Simulation summary

We ran GGA-PBEsol on Co substituting for Cu at the (112)[1-10] symmetric tilt grain boundary in θ-CuAl2 (1.21 solute atoms per nm²) (remark: not checked against measurements; may include another fault beside the boundary; a lower structure may exist) and found that its segregation energy relative to the equivalent site in bulk CuAl2 (negative if bound), most stable site is -0.52 eV.